First-principles data

dissociation of adsorbed SiH3F into SiH3* and F* on Si-terminated t-WSi2(112) (tetragonal) / harmonic transition-state theory on RPBE//rev-vdW-DF2 / 200 °C forward rate constant, log10(k/s⁻¹): 3.0 / 300 °C forward rate constant, log10(k/s⁻¹): 4.3 / 400 °C forward rate constant, log10(k/s⁻¹): 5.3 / log₁₀(k_−1/s⁻¹), reverse step, per site with θ = 1 for each reacting adsorbate, T = 300 °C: -6.1 / log₁₀ of the surface reaction probability per collision from the gas phase at 300 °C: -11.5